Calculated properties

MgCd3SSe3 (space group Cm), (010) surface, 10.6 Å film | HSE06 | calculated band-gap energy 2.64 eV